Calculated properties

Within MACE-MPA-0 (machine-learned potential), orthorhombic BaAl2O4 (barium aluminate) (Ama2, orthorhombic) ((001)-plane biaxial strain: +1%) is found to have a strain energy of 1.706 meV per atom and a mean in-plane normal stress in the tension-positive convention of 1.738 GPa.

Within PBEsol, MgPdTe (F-43m) is found to have a B0 of 85 GPa.

Within HSE06, rhombohedral In2Ga2PAs3 (R3m, rhombohedral) ((10-10)-plane biaxial strain: +1%) is found to have a theoretical minimum direct band gap of 0.434 eV.

tetragonal Y2PtNi (P4/mmm, tetragonal) was studied in MACE-MPA-0 (machine-learned potential), where its Voigt–Reuss–Hill shear modulus equals 29.41 GPa, its polycrystalline Young's modulus (Hill) equals 79.50 GPa, its elastic constant C11 equals 136.5 GPa, its elastic constant C12 equals 65.33 GPa, its elastic constant C13 equals 66.39 GPa and its elastic constant C33 equals 135.3 GPa.

tetragonal Li2ZnSiS4 (I-42m, tetragonal) was studied in r²SCAN+SOC, where its atomic volume equals 19 Å3/atom.

Mg2Cd2HgTe5 (R3m) (at 4.5 GPa) was studied in PBEsol, where its lowest optical-branch frequency at the BZ center (negative for an imaginary mode) equals 11.47 cm^-1.

Within r2SCAN, InBi (F-43m) is found to have a frequency of the highest optical mode at Γ in the computed cell of 144.4 cm^-1, a Hill-averaged Poisson ratio of 0.302, a vL (polycrystal) of 2.891 km s⁻¹, a polycrystalline shear wave velocity of 1.540 km s⁻¹ and a θD from the mean sound velocity of 151.6 K. In experiments on InBi (B10 tetragonal, P4/nmm), the Debye temperature is 140 K (calorimetric, low-temperature limit).

Within LDA, trigonal ZrVS3Te (P3m1, trigonal) is found to have a formation enthalpy of -1.0 eV per atom.

rhombohedral Ga2B2N3Sb (R3m, rhombohedral) was studied in HSE06, where its formation enthalpy equals 0.0 eV per atom.

Within OFR2, triclinic AgSO4 (silver(II) sulfate) (P-1, triclinic) is found to have a N(E) within ~0.4 eV of EF of 0.314 states/eV per atom.

IrCoAl2 (Fm-3m) (on the lattice of IrRhAl2) was studied in r²SCAN+rVV10, where its total magnetic moment per atom equals 0.1 μ_B/atom.

orthorhombic PtSnS (Pca21, orthorhombic) was studied in HLE17 (remark: doubtful: the gap is so narrow that the bands may be inverted), where its electron effective mass equals 0.15 mₑ.

orthorhombic LaScInN3 (Imm2, orthorhombic) was studied in HSE06, where its formation enthalpy equals -1.0 eV per atom.

Within WC, half-Heusler MgPtSb (F-43m) is found to have a N(E) within ~0.2 eV of EF of 0.420 states/eV per atom and a Fermi velocity averaged over the Fermi surface of 7.899 10⁵ m/s.

Within PBEsol, BaGaTaO5 (C2/c) is found to have a static dielectric constant of 22.

Within r2SCAN, trigonal BaScZn2Ge2 (P-3m1, trigonal) is found to have a phonon-limited in-plane resistivity ρab at 300 K of 65.64 μΩ cm, a phonon-induced electrical resistivity in the c direction at 300 K of 195.8 μΩ cm, an electron-phonon coupling constant λ of 0.727 and an electron mean free path λ (300 K) of 2.743 nm.